Computed values

Compound & Space group & Case & Method & Remark & Result \\
\hline
MnN (manganese mononitride) & P4 & (001) surface & DFT-r2SCAN & on the second side of (001), O next to Mn, H to N & dissociative chemisorption energy of H$_2$O with fragments on neighbouring sites at the r²SCAN level -0.86 eV \\
Mo2GaSi3 & P4mm & - & DFT-r2SCAN & - & formation energy from the elements -0.33 eV/atom \\
SrY$_2$Rh$_9$(01-15) & R-3m & - & DFT-r2SCAN & - & vacuum work function 3.72 eV \\
Li$_3$BaCaPN$_4$ & P2$_1$ & - & PBE0 & - & calculated band gap 3.89 eV \\
V$_3$MoC$_3$ & I-43m & dilute O dopant & DFT-r2SCAN & - & ΔH$_{sol}$(O on C site) -2.30 eV; solution energy of O on the C site at saturation 1.54 eV; volume change per O atom substituting for C -0.2 Å³ \\
Cs2CuSbSe4 & I-4 & (101) surface & DFT-r2SCAN & - & specific surface energy 0.20 J m-2 \\
Pd$_3$Hg$_7$ & P2$_1$/m & - & DFT-r2SCAN & - & volume per atom 22.9 Å3/atom \\
InGa$_3$S$_6$ & Pc & - & r2SCAN+rVV10 & - & formation energy from the elements -0.78 eV/atom \\